Calculated properties

monoclinic HfZrO4 in Pc, Sc_Hf defect, polar orthorhombic phase, Hf and Zr in alternate (001) planes, charge -1, atom: Hf with 7 O at 2.05 to 2.26 Å, 3.5 Å from the defect; r2SCAN ΔSCF (remark: such values missed their lab check, which had only other elements; the frozen core may make Hf's shifts 10 to 20% too large); Hf 4f binding energy shift with respect to the pristine bulk: -0.20 eV; initial-state contribution to the Hf 4f core-level shift relative to the perfect crystal: -0.21 eV; final-state contribution to the Hf 4f core-level shift relative to the perfect crystal: 0.01 eV
gas-phase reaction e + SiCl(NH2) → NH2⁺ + SiCl + 2e; ωB97M-V//ωB97X-D3(BJ) (remark: not checked against measurements); thermodynamic threshold energy at 0 K: 15.68 eV
OH-containing amorphous SiO2 (OH/Si molar ratio 1/6, cell composition Si36O75H6), one CO molecule; transition-state theory on r2SCAN+rVV10 (remark: not checked against measurements; the glass is a bond-switching model; uncertain by an order of magnitude or more; a real film may be far more permeable; in some cells one of the path's saddles is unconfirmed, so the barrier may be too low, or what the saddle joins is unconfirmed, or the top is approximate, as no saddle converged); decadic logarithm of the gas permeability coefficient in mol/(m s Pa), low-concentration limit, 25 °C, median of 5 model cells: -25.8; decadic logarithm of the gas permeability coefficient in mol/(m s Pa), low-concentration limit, 200 °C, median of 5 model cells: -21.7; decadic logarithm of the gas permeability coefficient in mol/(m s Pa), low-concentration limit, 400 °C, median of 5 model cells: -19.6
V_O in a-In-Ga-Zn-O (In:Ga:Zn = 1:3:6); HISS (remark: a learned potential made the glass; not checked against measurements); site-to-site spread (SD) of the lowest single-jump vacancy barrier, q = +2: 0.36 eV
bond-breaking step that turns adsorbed Ti(NH2)F3 into adsorbed Ti(NH2)F2 plus fluorine adatom on N/Ti-terminated TiN(100); r2SCAN+rVV10//rev-vdW-DF2 (remark: the same calculation in rev-vdW-DF2 missed its lab check); E_a from the adsorbed reactant: 2.06 eV
a-InGaZnO4 (cooling rate 270 K/ps), O atom (bonded to 1 In, 1 Ga and 2 Zn; 3.10 Å from the defect) at interstitial H (charge +1; as a hydroxyl; nearest metals Zn at 2.3 Å, In at 2.5 Å, Zn at 2.8 Å, In at 2.9 Å and Zn at 3.1 Å); HSE06 on r2SCAN geometries (remark: such values missed their lab check; a learned potential made the glass); ¹⁷O C_Q: 3.33 MHz
Al at the symmetric Σ11 (113)[1-10] tilt GB in face-centered cubic Cu, replacing Cu, 3.14 solute atoms per nm²; LAK + Landauer transport (remark: the same calculation in r2SCAN missed its lab check on pure metals' clean boundaries; may not be converged); solute-induced increase in specific grain boundary resistance: 0.0634 fΩ m²; RA: 0.130 fΩ m²; average electron reflection coefficient: 12.9 %; Landauer conductance per unit area: 0.9862 ×10¹⁵ S/m²
α-Al2O3, Pb_Al defect, defects of charge +1 at 1×10²⁰ cm⁻³, 300 K, single-mode relaxation time approximation, no scattering by free electrons or holes; HSE06 (partly with r2SCAN force constants) + T-matrix and Boltzmann transport (remark: the same calculation in r2SCAN missed its lab check on dopants that give free carriers; the defect's scattering is probably a little low; may not be converged in the phonon mesh); phonon frequency f_50 at 50% of the accumulated κ_ph: 5.6 THz; MFP below which phonons contribute 50% of the lattice thermal conductivity: 25 nm